Compound & Space group & Case & Functional & Remark & Result \\
\hline
AgCuCdSiS4 & I-4, #82 & - & r2SCAN meta-GGA & - & thermal expansion at 300 K (a) 6.6 ppm/K; thermal expansion at 300 K (b) 6.6 ppm/K; thermal expansion at 300 K (c) 10.9 ppm/K \\
RhSbS & Pca21, #29 & - & r2SCAN meta-GGA & - & mean phonon frequency (Rh) 187 cm-1; mean phonon frequency (Sb) 163 cm-1; mean phonon frequency (S) 292 cm-1 \\
Sr4CrMoO8 & C2/m, #12 & temp. 300 K & r2SCAN+U & - & frequency below which heat is carried in 100 nm grains (50%) 92 cm-1; frequency below which heat is carried in 100 nm grains (90%) 379 cm-1 \\
CuPt3O8 & R-3m, #166 & temp. 600 K & r2SCAN+rVV10 & metallic, and in good metals electrons carry most of the heat; the lattice part leaves out scattering by electrons, so may be too high & lattice thermal conductivity 18 W/(m K); isotopically pure lattice thermal conductivity 18 W/(m K); lattice thermal conductivity in 100 nm grains 12 W/(m K); lattice thermal diffusivity 5.5 mm²/s; isochoric heat capacity 3.29 MJ/(m³ K); heat capacity weighted anharmonic linewidth percent of frequency 1.4 \\
Ba2SrWO6 & R-3, #148 & conduction-band electrons & r2SCAN + spin-orbit coupling & - & Seebeck coefficient at 300 K (doping 1e+18 per cm³) -592 μV/K; Seebeck coefficient at 300 K (doping 1e+19 per cm³) -394 μV/K; Seebeck coefficient at 300 K (doping 1e+20 per cm³) -205 μV/K; Seebeck coefficient at 300 K (doping 1e+21 per cm³) -66 μV/K \\
Mg2CdTeSe2 & Cmc21 & electrons & HSE06 + spin-orbit coupling & - & Seebeck coefficient at 600 K (doping 1e+18 per cm³) -366 μV/K; Seebeck coefficient at 600 K (doping 1e+19 per cm³) -180 μV/K; Seebeck coefficient at 600 K (doping 1e+20 per cm³) -55 μV/K \\
Zr2TiNi3PdAs4 & Pm, #6 & - & r2SCAN + spin-orbit coupling & The undoped crystal's own electrons and holes change the coefficient by 10 μV/K or more up to 10²⁰ per cm³ at 300 K, up to 10²¹ at 600 K and up to 10²¹ at 900 K, and the second set's often at heavier doping and lower temperature too. Those values, of which some even have their sign reversed, hang on the overlap, and on giving electrons and holes the same relaxation time. r2SCAN can close a real gap. HSE06 gives these bands no gap & undoped conductivity over relaxation time (third, 300 K) 8.6 ×10¹⁸ per Ω m s; undoped conductivity over relaxation time (third, 600 K) 12 ×10¹⁸ per Ω m s; undoped conductivity over relaxation time (third, 900 K) 14 ×10¹⁸ per Ω m s \\
Ba7In2Se6F8 & C2/m & - & r2SCAN meta-GGA & - & electron Frohlich coupling 2.63; electron polaron binding 66 meV; electron polaron mass 0.74 m_e; hole Frohlich coupling 5.11; hole polaron binding 134 meV; mean longitudinal polar phonon 24 meV \\
Zn2V3O8 & C2/m, #12 & - & r2SCAN+U & - & nearest neighbours (V–O) 1.81 Å; nearest neighbours (Zn–O) 1.94 Å \\
farringtonite-type Co3(PO4)2 & P21/c & - & r2SCAN+U & - & isochoric specific heat at 298 K 0.597 J/(g K) \\
RbRa2Ni2F9 & R3m, #160 & - & r2SCAN+U & without LO-TO splitting & top optical phonon 477 cm⁻¹ \\
BaPd2P4 & I4/mmm, #139 & - & HSE06 + spin-orbit coupling & - & undoped conductivity over relaxation time (a, 300 K) 160 ×10¹⁸ per Ω m s; undoped conductivity over relaxation time (a, 600 K) 160 ×10¹⁸ per Ω m s; undoped conductivity over relaxation time (a, 900 K) 170 ×10¹⁸ per Ω m s; undoped conductivity over relaxation time (c, 300 K) 100 ×10¹⁸ per Ω m s; undoped conductivity over relaxation time (c, 600 K) 110 ×10¹⁸ per Ω m s; undoped conductivity over relaxation time (c, 900 K) 110 ×10¹⁸ per Ω m s \\